Calculated properties

Ru2Si/GaP(110) by r²SCAN → interface energy 0.78 J/m^2
WB/ZnSe(001) by r²SCAN → interface energy 2.13 J/m^2
Ti3SiC2/c-BN(110) by r²SCAN → interface energy 1.21 J/m^2
Hf3Si2/c-BN(001) by r²SCAN → interface energy 3.12 J/m^2